First-principles data

PdSnF6 (space group R-3m) by LDA => formation energy -1.88 eV/atom
cobalt indium silicide CoInSi (space group P2_1/m, no. 11) by HSE06 => density of states within about 0.2 eV of the Fermi level 0.397 states/eV per atom